Simulation summary

compound; symmetry; method; volume per atom [Å³/atom]
Au2HgGeS2Te2; Fmm2; WC; 26.4